compound	space group	case	theory	remark	result
TiNb2Al	P4_2/mmc, tetragonal	cell parameters taken from TiNb2Sn	PBEsol+SOC	-	electronic DOS in a window of about ±0.2 eV centered on the Fermi energy 1.526 states/eV per atom
In4BNP4	R3m	-2.4% uniaxial strain along [0001]	DFT-HSE06	-	theoretical lowest direct band-gap energy E_dir 0.343 eV
CaC4O4	I4_1/amd, tetragonal	-	DFT-r2SCAN	-	mean atomic volume 14 A^3/atom
LaFI2	R3m, rhombohedral	-	vdW-DF-cx	-	min. optical phonon freq. at Γ (imag. as negative) 69.24 cm⁻¹
Ta2Pt2SiGe	Pm	-	RPA@r²SCAN	-	formation energy per atom -0.4 eV atom⁻¹
TaNb2Ni2Al7	Cm	at 8 GPa	DFT-r2SCAN	-	mean atomic volume 14 A^3/atom
CuAlSiTe4	I-4, tetragonal	(001) biaxial strain, ε = -3%	DFT-PBEsol	-	strain energy 6.782 meV per atom; average in-plane normal stress (+ tensile, − compressive) -1.327 GPa
BaCaTi2O6	Amm2, orthorhombic	-	DFT-r2SCAN	-	maximum first-shell Ca–neighbour separation r_max 2.868 Å
Y2CI2	P-3m1, trigonal	-	DFT (LDA)	-	theoretical lowest direct band-gap energy E_dir 0.802 eV
MnCr6Ga6	Immm, orthorhombic	-	PBEsol+DMFT	-	maximum dynamically screened moment of a d shell in the paramagnetic state 3.550 μB; largest instantaneous d-electron local moment 3.704 μB
BaSr2Sc4O9	R-3m, rhombohedral	-	WC	-	orientationally averaged effective hole mass (harmonic average) 1.267 m0
B7N2P2As3	Cm, monoclinic	-	DFT-PBEsol	-	mean atomic volume 11 A^3/atom
trirutile ZnTa2O6	-	(100) biaxial strain, ε = +1.5%	DFT-PBEsol	doubtful: two programs disagree under PBEsol	absorption index k at 193 nm 1.256
MgIn2SnO6	P-6m2, hexagonal	-	DFT-HSE06	-	crystallographic density Dx 6.184 g cm⁻³; nearest-neighbor distance averaged over all atoms 2.024 Å; unit cell dimension a 3.524 Å; c lattice constant 11.70 Å; mean distance d_avg of the 3 nearest atoms from the In site 2.111 Å
Zr2MnPt9	P4/mmm, tetragonal	-	DFT-HSE06	-	formation energy per atom -1.0 eV atom⁻¹
Cs2TaBr6	P-3m1	-	MACE-MPA-0 (machine-learned potential)	-	formation energy per atom -1.5 eV atom⁻¹
Mn5Si2Al	I4/mmm	on the lattice of Mn5Ga2Al	HISS	-	net magnetization 2.1 μB/atom
SrCu2O4	I4_1/a, tetragonal	applied [110]–[001] shear of +2.4%	DFT-PBEsol	-	theoretical lowest direct band-gap energy E_dir 0.727 eV
MgCdS2	P3m1, trigonal	cell parameters taken from MgZnS2	rMS-RPBEl	-	orientationally averaged effective hole mass (harmonic average) 0.581 m0
Sn2Si4C5Ge	Pmm2, orthorhombic	-	PET-OMat-S (machine-learned potential)	-	Debye temperature from elastic constants 558.8 K
IrCuAl6	P-6m2, hexagonal	-	DFT-PBEsol	-	electronic DOS in a window of about ±0.2 eV centered on the Fermi energy 0.332 states/eV per atom
K2LiMoO3F3	R3, rhombohedral	-	DFT-HSE06	-	mean atomic volume 15 A^3/atom
HgGeO3	R-3c, rhombohedral	-	DFT-PBEsol	-	mean atomic volume 11 A^3/atom
C18H14N2O2Te2	P2_1/c, monoclinic	-	r²SCAN+D3(BJ)	-	electron effective mass 3.89 m0